DFT results

When the RhSn–4H-SiC(000-1) interface is calculated with r2SCAN, the areal energy density of the interface is 1.29 J m⁻².